Formula  Case  Theory  Length of the Sn–N bond that is cleaved in the reaction [Å]  Mayer bond order of the Sn–N bond broken in the reaction  Length of the H–O bond that is cleaved in the reaction [Å]  Mayer bond order of the H–O bond broken in the reaction  Sn–O separation for the bond created by the reaction [Å]  Sn–O Mayer BO (bond made in the reaction)
product complex of the gas-phase protonolysis Sn(N(CH3)2)4 + HCOOH → Sn(N(CH3)2)3(HCOO) + HN(CH3)2  2S+1 = 1  ωB97X-D3(BJ)  2.40  0.40  2.53  0.00  2.28  0.90